First-principles data

YTi2Ir3 in P4/mmm
functional: DFT-r2SCAN
dip position in the reflection spectrum: 440 nm
R_min at the reflectivity dip: 48 %